{"compound": "rutile TiO2 with 2 Y for Ti and 1 O vacancy in 8 formula units", "system": "lowest arrangement found, (001) film at -2% biaxial strain, space group Imm2, the ideal rutile cell's axes a ≤ b", "method": "PBEsol on r²SCAN+rVV10 geometries", "remark": "not checked against measurements", "mean Born effective charge of Ti along a [e]": 5.18, "mean Born effective charge of Ti along b [e]": 5.18, "mean Born effective charge of Ti along c [e]": 5.89, "mean Born effective charge of Y along a [e]": 4.14, "mean Born effective charge of Y along b [e]": 4.14, "mean Born effective charge of Y along c [e]": 4.69}
{"compound": "clean 2×1-reconstructed Si(001) surface", "system": "band of the As-H stretch of AsH2 bonded to Si (the lower in wavenumber of 2 such; one mode per cell) at the reacting site after the step AsH3(g) → AsH2* + H* (at the two atoms of one dimer (bare Si and bare Ge)), 2.4 nm² per periodic cell", "method": "r²SCAN+rVV10", "remark": "the product may have lower forms", "harmonic wavenumber [cm-1]": 2110, "anharmonic wavenumber (Morse estimate) [cm-1]": 2025, "harmonic wavenumber with D in place of H [cm-1]": 1502}
{"compound": "process NH₂OH + Si(OH)₃(SiH₃) → Si(OH)₃(ONH₂) + SiH₄ in the aqueous phase", "system": "purely implicit solvation in pure water, undissociated molecules at 1 M", "method": "r²SCAN-D4/SMD//B3LYP-D4", "remark": "checked against only a few measurements", "Gibbs energy of reaction at 25 °C [kJ/mol]": -110.6}
{"compound": "P substituting for Al at the Σ3 (111)[11̄0] symmetric tilt grain boundary in CsCl-type NiAl", "system": "solute coverage 1.76 atoms/nm²", "method": "RPBE", "remark": "not checked against measurements", "segregation energy from the same sort of site in bulk NiAl (negative if bound) (most stable site) [eV]": -0.54}
{"compound": "HNMe2 adsorbed on fluorinated bixbyite Y2O3(111), with 3.1 bridging F per nm²", "system": "adsorbed without dissociation, 0.52/nm²", "method": "r²SCAN+rVV10", "net Bader charge on the adsorbate [e]": 0.02, "vacuum level shift on adsorption [eV]": -0.28}
{"compound": "bare monoclinic HfO2(-111)", "system": "gain peak (mostly the rock of CH3 bonded to N; the 2nd highest in wavenumber of 3 such) in the infrared difference spectrum (after less before, reacting groups only, field normal to the surface, 20 cm-1 line width) of the step SiMe3(NMe2) → SiMe3* + NMe2*, 1.3 nm² cell", "method": "r²SCAN+rVV10", "remark": "such values missed their lab check in r2SCAN+rVV10; the product may have lower forms", "harmonic wavenumber [cm-1]": 1120}
{"compound": "Mo(110)/m-HfO₂(010)/Mo(110) (+5.6 O/nm²)", "system": "model's 6 Hf atoms bonded to six O in the monoclinic HfO2(010) in a stack", "method": "PBEsol on r²SCAN geometries", "remark": "atoms' shifts narrowly missed their lab check; one small model of the interface; the shift's zero is unsure by a few tenths of an eV; the frozen core made Hf's shifts 21% too large in test molecules", "mean initial-state Hf 4f binding-energy shift (relative to the mean line 3 to 5.5 Å from the metal in the monoclinic HfO2(010)) [eV]": -0.09, "lowest initial-state Hf 4f binding-energy shift (relative to the mean line 3 to 5.5 Å from the metal in the monoclinic HfO2(010)) [eV]": -0.46, "highest initial-state Hf 4f binding-energy shift (relative to the mean line 3 to 5.5 Å from the metal in the monoclinic HfO2(010)) [eV]": 0.25}
{"compound": "subsurface interstitial H in stepped Ru(101̄5)", "system": "H: 1.0 at./nm², strongest-binding site 2.15–4.3 Å deep", "method": "rev-vdW-DF2", "height of H above the clean surface's top atoms [Å]": -5.14, "distance from H to the nearest Ru [Å]": 1.93, "Bader charge of H [e]": -0.17}